DFT-r2SCAN gives orthorhombic Ti$_{2}$Ta$_{3}$B$_{6}$ (Cmmm, No. 65) a resistivity times mean free path along worst axis of 29.0 ×10⁻¹⁶ Ω m².
DFT-r2SCAN gives tetragonal Sc$_{3}$AgGa$_{12}$ (P4/mmm, No. 123) a resistivity times mean free path along worst axis of 20.4 ×10⁻¹⁶ Ω m².
DFT-r2SCAN gives orthorhombic Y$_{2}$CoIrAl$_{4}$ (Amm2, No. 38) a resistivity times mean free path along worst axis of 19.4 ×10⁻¹⁶ Ω m².
DFT-r2SCAN predicts that monoclinic Ba$_{2}$AgZn$_{2}$ (C2/m, No. 12) has a resistivity times mean free path along worst axis of 33.7 ×10⁻¹⁶ Ω m².
r²SCAN+rVV10 predicts that trigonal Nb$_{2}$Se$_{3}$ (P3m1, No. 156) has a resistivity times mean free path along worst axis of 161 ×10⁻¹⁶ Ω m² and a spin polarisation of current of 11 %.
DFT-r2SCAN predicts that orthorhombic Zr$_{6}$O (Pnma, No. 62) has a resistivity times mean free path along worst axis of 29.5 ×10⁻¹⁶ Ω m².
DFT-r2SCAN predicts that hexagonal Y$_{2}$InC (P6$_{3}$/mmc, No. 194) has a resistivity times mean free path along worst axis of 135 ×10⁻¹⁶ Ω m².
DFT-r2SCAN gives orthorhombic V$_{3}$MoRu$_{2}$ (Cmmm, No. 65) a resistivity times mean free path along worst axis of 12.4 ×10⁻¹⁶ Ω m².